{"compound": "monoclinic Ga2O3", "system": "Li_{Ga}, charge 0, spin 1, on the Ga site with 4 O at a mean 1.84 Å, about C1 symmetry, nucleus: Ga with 4 O at 1.82 to 1.89 Å, 3.54 Å from the atom with the most spin", "method": "hybrid DFT (HSE06)", "remark": "the isotropic part lacks core polarization", "isotropic hyperfine parameter a(⁶⁹Ga) [MHz]": -40.2, "⁶⁹Ga anisotropic hyperfine parameter b (A∥ = a + 2b) [MHz]": 0.67}
{"compound": "amorphous In-Ga-Zn oxide (In:Ga:Zn = 2:1:3)", "system": "O atom (neighbours Zn at 1.95 Å (which has 4 O), Zn at 1.99 Å (4 O), Zn at 2.08 Å (4 O), In at 2.27 Å (6 O)), defect-free, quenched sample 1, 1 eV broadening, energy scale calibrated to ZnO's measured peak", "method": "r2SCAN with half a core hole", "remark": "not checked against measurements; a learned potential made the glass", "O K-edge absorption intensity at the top of peak 1 of 3 (as a cross section) [Mb]": 1.13, "oxygen K-edge photoabsorption cross section at peak 2 of 3 [Mb]": 0.96, "O K-edge absorption cross section at the 3rd of 3 peaks [Mb]": 0.58}